Computed values

diamond cubic Si (space group Fd-3m), interstitial Cd, charge +2, atom: Cd with 10 Si at 2.53 to 2.82 Å, part of the defect | HSE06 ΔSCF on r2SCAN geometries (remark: such values missed their lab check, which had only other elements; one k-point can split like atoms by about 0.3 eV) | Cd 3d binding energy minus that of cadmium substituting for silicon in charge state -2: 3.40 eV